Computed values

- Zn3Pb2SiCl18, sheet: r2SCAN meta-GGA (remark: doubtful: the cell and its end members may not have kept one structure) energy of mixing from ZnPbCl6 and ZnSiCl6 as such sheets 0.412 meV/atom